bare Ru(0001) as against amorphous HfO2 with 6.7 × 10¹⁴ OH/cm², initial uptake of trichloro(cyclopentadienyl)hafnium after the inhibitor (dimethylamino)trimethylsilane (100 Pa; a layer with a one-molecule gap in each cell wherever it stays), precursor at 10 Pa by transition-state theory on rev-vdW-DF2//r2SCAN+rVV10 (no better than guessing on published processes) (remark: this method missed its lab check on sticking probabilities; first steps on ideal surfaces, not a film's selectivity; one patch of a glass that a learned potential made; this approach missed its lab check on selectivity; uptake on HfO2 is rough; uptake on Ru(0001) may be too high) → log10 of the Ru(0001)/HfO2 uptake rate ratio at 150 °C 6.9, log10 of the Ru(0001)/HfO2 uptake rate ratio at 250 °C 6.7